Simulation summary

Crystal; Symmetry; Case; Method; Result
NaLiBe2F6; C2/c; -; r2SCAN meta-GGA; "Li NQCC (absolute value) 0.183 MHz; highest Li NQR frequency 0.092 MHz; EFG Vzz (Be) -0.24 ×10²¹ V/m²; asymmetry parameter of the electric field gradient at Be 0.13; Be NQCC (absolute value) 0.307 MHz; highest Be NQR frequency 0.154 MHz"
InZn5Ag7; Imm2, orthorhombic; -; r2SCAN meta-GGA; "lightness in the CIE L*a*b* color space 91; CIELAB a* (+ red, − green) 0.00; CIELAB b* 1; colour coordinate C* (CIELAB) 1"
NiBi2CaO6; P21/c, monoclinic; -; HSE06 hybrid DFT; "calculated minimum direct energy gap 2.10 eV; calculated band gap in the presence of spin-orbit coupling 1.93 eV"
Sn4PdIrCa2; Amm2, orthorhombic; -; r2SCAN meta-GGA; "occupation n_5d per Ir atom 8.3; normalized first moment of the occupied Ir 5d projected density of states about EF -2.66 eV; occupation n_4d per Pd atom 9.4; normalized first moment of the occupied Pd 4d projected density of states about EF -3.67 eV; occupation n_5s per Sn atom 1.5; normalized first moment of the occupied Sn 5s projected density of states about EF -7.65 eV"
IrCa3Sr6; Cmcm, orthorhombic; -; r2SCAN meta-GGA; calculated band gap in the presence of spin-orbit coupling 0.00 eV
Ti3MgLa2Ba2O12; R-3m, rhombohedral; -; r2SCAN meta-GGA; "band gap pressure coefficient 9.8 meV/GPa; calculated V(dE_g/dV) -1.69 eV; calculated change in the smallest direct energy gap per unit volumetric strain -1.69 eV; modulus of hydrostatic compression 172 GPa"
CaCo2Ga; P63/mmc; -; r2SCAN meta-GGA; electronic density of states at the Fermi level N(EF) 0.36 per eV per atom
Na2Mn2FeP3O12; C2, monoclinic; -; r²SCAN+U; E_f -2.41 eV/atom
Au2Ag3Sr3; Cmcm, orthorhombic; -; r2SCAN meta-GGA; "interband ε2 at 0.5 eV 61; interband ε2 at 0.75 eV 43; interband ε2 at 1 eV 29; interband ε2 at 1.25 eV 21; interband ε2 at 1.5 eV 14; interband ε2 at 2 eV 14"
HfTlLiF6; P-31c, trigonal; -; HSE06 hybrid DFT; calculated E_gap 6.72 eV
Ca5Si2As2; Cmce, orthorhombic; -; r²SCAN+rVV10; "mean net atomic charge of Ca from Bader analysis 1.39 e; mean net atomic charge of Si from Bader analysis -1.44 e; mean net atomic charge of As from Bader analysis -2.02 e"
BiMnO5As; P-1, triclinic; -; r²SCAN+U; magnitude of the Mn spin magnetic moment with spin-orbit coupling 4.21 μB
Al2GaMg2; Cmmm, orthorhombic; -; r2SCAN meta-GGA; "occupation n_4s per Ga atom 1.4; normalized first moment of the occupied Ga 4s projected density of states about EF -5.86 eV; occupation n_4p per Ga atom 2.7; normalized first moment of the occupied Ga 4p projected density of states about EF -3.16 eV; occupation n_3p per Al atom 2.6; normalized first moment of the occupied Al 3p projected density of states about EF -3.60 eV"
SnGaIn2Ba; Imm2, orthorhombic; -; r2SCAN meta-GGA; "N_5d(EF) of Ba in states/(eV·Ba atom) 0.19; N_5s(EF) of In in states/(eV·In atom) 0.064; N_5p(EF) of In in states/(eV·In atom) 0.18; N_4s(EF) of Ga in states/(eV·Ga atom) 0.11; N_4p(EF) of Ga in states/(eV·Ga atom) 0.27; N_5s(EF) of Sn in states/(eV·Sn atom) 0.029"
HfPuLiS4; Imma, orthorhombic; -; r2SCAN meta-GGA; E_f -1.88 eV/atom
TiAcKS4; P21/m, monoclinic; -; r²SCAN+rVV10; E_f -1.93 eV/atom
AlIr2YLa; Imm2, orthorhombic; -; r2SCAN meta-GGA; bulk elastic modulus 116 GPa
Ca3Na2Br8; C2/m, monoclinic; -; HSE06 hybrid DFT; calculated E_gap 5.78 eV
Sn2Zr6C; Fm-3m, cubic; -; r2SCAN meta-GGA; "unscreened Drude ħω_p 1.59 eV; lowest volume plasmon energy Ep 16.84 eV; solar absorptance of an opaque sample 47 %; VLT (10 nm film) 24 %; absorptive part ε2 of the interband dielectric function averaged from 800 to 2500 nm 44"
N2O4; P21/c, monoclinic; -; r²SCAN+rVV10; "occupation n_2p per N atom 2.0; band center ε_2p − E_VBM of occupied N states -7.41 eV; occupation n_2p per O atom 4.2; band center ε_2p − E_VBM of occupied O states -4.21 eV"
Rh2CuSr4O9; C2, monoclinic; -; r²SCAN+U; "mean net atomic charge of Sr from Bader analysis 1.62 e; mean net atomic charge of Cu from Bader analysis 1.05 e; mean net atomic charge of Rh from Bader analysis 1.51 e; mean net atomic charge of O from Bader analysis -1.17 e"
MnIrSe4; P2/m; -; r²SCAN+rVV10; "ωp 2.46 eV; square root of the mean-square Fermi velocity 3.43 ×10⁵ m/s; ρ·λ 29.7 ×10⁻¹⁶ Ω m²; minimum unscreened plasma frequency 2.02 eV; largest intraband plasma frequency 2.77 eV; best-axis ρλ 25.0 ×10⁻¹⁶ Ω m²"
C10H16ClN3O3; P-1, triclinic; -; r²SCAN+rVV10; ΔE(VB1–VB2) 0.19 eV
Y4PdCu3; Pmm2; -; r2SCAN meta-GGA; "G 21.4 GPa; Young modulus 58.6 GPa; ν 0.37; volumetric mass density 6.22 g/cm3; modulus of hydrostatic compression 74.5 GPa; elastic anisotropy index Aᵁ 0.75"
Ag2SnTeO6; C2/m; -; HSE06 hybrid DFT; "calculated minimum direct energy gap 1.05 eV; calculated band gap in the presence of spin-orbit coupling 0.91 eV; calculated SOC-corrected minimum direct gap 1.01 eV"
CoDy2Ge2; C2/m, monoclinic; -; r2SCAN meta-GGA; μ_net without 4f moments 0.00 μB per formula unit
IrRu3V; P21/m, monoclinic; 193Ir Mössbauer spectrum; r2SCAN meta-GGA; chemical isomer shift of Ir relative to iridium metal 1.31 mm/s
Al6Au2Ba2Ge3; I4mm, tetragonal; -; r2SCAN meta-GGA; "wavelength at the reflectance minimum 660 nm; reflectance at the dip 44 %"
Ga3Ni4Zr; R-3m, rhombohedral; -; r2SCAN meta-GGA; "unscreened Drude ħω_p 4.96 eV; smallest principal Drude plasma energy ħω_p 4.45 eV; lowest volume plasmon energy Ep 14.86 eV; plasmonic quality factor −ε1/ε2 at 633 nm 0.19; solar absorptance of an opaque sample 37 %; VLT (10 nm film) 31 %"
Al8Mn4Sc; I4/mmm, tetragonal; -; r2SCAN meta-GGA; "Mn–Mn nearest-neighbor distance 2.52 Å; distance between the nearest manganese and aluminum atoms 2.55 Å; distance between the nearest scandium and aluminum atoms 2.97 Å"
Ba4Sr2Au; C2/m; -; r2SCAN meta-GGA; "distance between the nearest strontium and gold atoms 3.16 Å; distance between the nearest barium and gold atoms 3.22 Å; Ba–Ba nearest-neighbor distance 4.42 Å"
La2RhCu3As4; P-4m2; -; r2SCAN meta-GGA; "real part of the relative permittivity at 633 nm 2.8; absorptive part ε2 of the complex permittivity for 633 nm light 17"